Calculations on Si on Pd's site in amorphous Pd80Si20 (mean over sites) with PBEsol on r²SCAN geometries (remark: not checked against measurements; a learned potential made the glass; some hops differ from the host atom's; only 2 sites gave a value; sites were chosen for an easy hop of the host's atom) yield a binding energy to a neighboring Pd vacancy (positive = attractive) of 0.52 eV.

With DFT (r2SCAN), we obtain for substitutional gallium on an palladium site in a-Pd80Si20 (averaged over the different sites) (remark: not checked against measurements; a learned potential made the glass; only 1 site gave a value; sites were chosen for an easy hop of the host's atom) a binding energy to a neighboring Pd vacancy (positive = attractive) of 0.02 eV.